{"formula": "FeCrTeO6", "sg": "P42nm", "xc": "r2SCAN+U", "compression modulus [GPa]": 212}
{"formula": "Lu3SbO7", "sg": "Cmcm", "xc": "r2SCAN+rVV10", "compression modulus [GPa]": 186}
{"formula": "PbInO2", "sg": "No. 166", "xc": "LDA", "compression modulus [GPa]": 122}
{"formula": "double perovskite Ba2ScNbO6", "sg": "Fm-3m", "xc": "r²SCAN", "compression modulus [GPa]": 160}
{"formula": "Pb3Bi2Te6", "sg": "No. 166", "xc": "r2SCAN+rVV10", "compression modulus [GPa]": 36}
{"formula": "Y6Pd2Zn", "sg": "No. 71", "xc": "r²SCAN", "compression modulus [GPa]": 60}
{"formula": "La2(CN2)3", "sg": "R-3c", "xc": "r²SCAN", "compression modulus [GPa]": 68}
{"formula": "Nb3S5", "sg": "No. 1", "xc": "r²SCAN", "compression modulus [GPa]": 90}
{"formula": "Mn5Si2", "sg": "No. 92", "xc": "r²SCAN", "compression modulus [GPa]": 93}
{"formula": "Gd2Pd2Cd", "sg": "No. 127", "xc": "r²SCAN", "compression modulus [GPa]": 85}
{"formula": "HfW2", "sg": "No. 139", "xc": "r²SCAN", "compression modulus [GPa]": 211}
{"formula": "Cu3AsTe4", "sg": "No. 31", "xc": "r²SCAN", "compression modulus [GPa]": 56}
{"formula": "Cu3Be", "sg": "No. 123", "xc": "r²SCAN", "compression modulus [GPa]": 160}
{"formula": "VOCl", "sg": "No. 59", "xc": "r²SCAN", "compression modulus [GPa]": 31}
{"formula": "Ce3Pd3Bi4", "sg": "I-43d", "xc": "r2SCAN+rVV10", "compression modulus [GPa]": 73}
{"formula": "PtGa", "sg": "P63/mmc", "xc": "GGA-PBEsol", "compression modulus [GPa]": 160}